Computed values

When B1 Fe1(0 0 1) surface in Pnma, #62 (4.0 Å thick layer) is calculated with DFT-PBEsol, the surface energy is 3.23 J/m^2. We ran PET-OMat-S (machine-learned potential) on Mo1 O3 Y1(1 0 0) surface in Pnma, #62 (8.8 Å thick layer) (remark: not the ground state) and found that its surface energy is 1.46 J/m^2. When Nb8 Ta3(0 0 1) surface in C2/m, #12 (6.2 Å thick layer) is calculated with r2SCAN+SOC (remark: doubtful: it includes the strain energy of another functional's geometry), the surface energy is 2.71 J/m^2. When the (110) surface of Ta5WMo4 in P4/mmm (9.0 Å film) is calculated with DFT (LDA) (remark: doubtful: it includes the strain energy of another functional's geometry), the surface energy is 3.29 J/m^2. We ran DFT (LDA) on S1 Sc3 Se2(1 0 0) surface in Immm, #71 (5.6 Å thick layer) (remark: doubtful: it includes the strain energy of another functional's geometry) and found that its surface energy is 1.11 J/m^2. When Bi1 C4 Y8(1 1 0) surface in C2/m, #12 (3.5 Å thick layer) is calculated with DFT-r2SCAN, the surface energy is 1.03 J/m^2. When Fe3 Pt1(0001) surface in R-3m, #166 (3.4 Å thick layer) is calculated with DFT-HSE06 (remark: doubtful: it includes the strain energy of another functional's geometry), the surface energy is 1.86 J/m^2. We ran DFT-HSE06 on the (11-20) surface of La2Au6Al in P-3m1 (9.4 Å film) (remark: doubtful: it includes the strain energy of another functional's geometry) and found that its surface energy is 0.86 J/m^2. When Ag1 Ca1 Sb1(0 1 0) surface in Pnma, #62 (4.6 Å thick layer) is calculated with DFT-r2SCAN (remark: doubtful: it includes the strain energy of another functional's geometry), the surface energy is 0.77 J/m^2. We ran optPBE-vdW on Co1 Ir1 La6(10-10) surface in R-3, #148 (7.8 Å thick layer) (remark: doubtful: it includes the strain energy of another functional's geometry) and found that its surface energy is 0.70 J/m^2. When Ir4 Ru1(1 1 0) surface in I4/m, #87 (8.5 Å thick layer) is calculated with DFT-HSE06 (remark: doubtful: it includes the strain energy of another functional's geometry), the surface energy is 3.66 J/m^2. When N2 Ti1 V2 W1(1 0 0) surface in Imm2, #44 (3.9 Å thick layer) is calculated with SCAN+rVV10 (remark: doubtful: it includes the strain energy of another functional's geometry), the surface energy is 2.15 J/m^2. We ran DFT-r2SCAN on Fe3 Ru1 Ti4(1 1 0) surface in P4/mmm, #123 (4.2 Å thick layer) and found that its surface energy is 2.75 J/m^2. We ran DFT-r2SCAN on Ge1 Y1(0 0 1) surface in I4₁/amd, #141 (21.3 Å thick layer) and found that its surface energy is 0.98 J/m^2. We ran rMS-RPBEl on the (100) surface of Ni5Ga2Sb in I4/mmm (9.3 Å film) (remark: doubtful: it includes the strain energy of another functional's geometry) and found that its surface energy is 1.50 J/m^2. We ran r2SCAN+rVV10 on the (001) surface of YScInN3 in P4/nmm (13.9 Å film) and found that its surface energy is 1.16 J/m^2. We ran r2SCAN+SOC on Pb1 Yb1(1 1 0) surface in P4/mmm, #123 (12.5 Å thick layer) (remark: doubtful: it includes the strain energy of another functional's geometry) and found that its surface energy is 0.60 J/m^2. We ran HSE12s on Ca2 Ni1(0 1 0) surface in Pnma, #62 (7.9 Å thick layer) (remark: doubtful: it includes the strain energy of another functional's geometry) and found that its surface energy is 0.68 J/m^2. We ran CHGNet 0.3.0 (machine-learned potential) on Al3 Ir1 Nb2(10-10) surface in P6₃/mmc, #194 (13.4 Å thick layer) and found that its surface energy is 1.08 J/m^2. We ran HSE12s on Ag5 Pt7(1 0 0) surface in P2/m, #10 (17.8 Å thick layer) (remark: doubtful: it includes the strain energy of another functional's geometry) and found that its surface energy is 1.50 J/m^2. We ran DFT-HSE06 on the (100) surface of Cd5Se2Te3 in Imm2 (4.5 Å film) and found that its surface energy is 0.20 J/m^2. When B2 V3(1 0 0) surface in P4/mbm, #127 (8.5 Å thick layer) is calculated with DFT-r2SCAN, the surface energy is 4.15 J/m^2. We ran DFT (LDA) on Ce1 Co1 Sb2(1 0 0) surface in P4/nmm, #129 (8.6 Å thick layer) (remark: doubtful: it includes the strain energy of another functional's geometry) and found that its surface energy is 1.00 J/m^2. We ran DFT-PBEsol on C3 N1 Ti2 Zr2(11-20) surface in R-3m, #166 (6.3 Å thick layer) and found that its surface energy is 3.15 J/m^2. We ran r2SCAN+SOC on the (100) surface of Cs2NbCl4I2 in I4/mmm (15.4 Å film) (remark: doubtful: it includes the strain energy of another functional's geometry) and found that its surface energy is 0.10 J/m^2. We ran DFT-PBEsol on L12 Pt₃In(1 1 1) surface in Pm-3m, #221 (4.6 Å thick layer) and found that its surface energy is 1.59 J/m^2. When the (11-20) surface of In3AlAs4 in P3m1 (10.5 Å film) is calculated with DFT (LDA) (remark: doubtful: it includes the strain energy of another functional's geometry), the surface energy is 0.59 J/m^2. We ran r2SCAN+D3(BJ)-ATM on Au1 H2 Li1(11-20) surface in R-3m, #166 (11.0 Å thick layer) and found that its surface energy is 0.54 J/m^2. We ran MEAM (force field) on Cr4 Fe5(1 0 0) surface in I4/mmm, #139 (8.3 Å thick layer) and found that its surface energy is 2.32 J/m^2. We ran r2SCAN+SOC on Ba2 Pd1 Sr3(1 0 0) surface in Immm, #71 (11.0 Å thick layer) (remark: doubtful: it includes the strain energy of another functional's geometry) and found that its surface energy is 0.48 J/m^2. We ran DFT-PBEsol on N1 Rh1 Ti2(11-20) surface in R-3m, #166 (5.8 Å thick layer) and found that its surface energy is 2.51 J/m^2. We ran DFT-HSE06 on Nb1 Sn2(0 0 1) surface in I4/mmm, #139 (4.6 Å thick layer) (remark: doubtful: it includes the strain energy of another functional's geometry) and found that its surface energy is 1.13 J/m^2.